DFT results

## clean monoclinic HfO2(001) surface, surface Hf atom (bonded to 6 O and H; 1.2 Å below the adsorbate-free surface's top heavy atom) beside reacted B2H6 (split into BH2 (on Hf and O) and BH4 (on Hf)), surface concentration Γ = 0.95 nm⁻²
r2SCAN+rVV10 results
remark: the surface is metastable, as it has a lower form; other products may be lower
shortest bond length Hf-O: 2.00 Å
longest bond length Hf-O: 2.32 Å
bond length Hf-H: 2.31 Å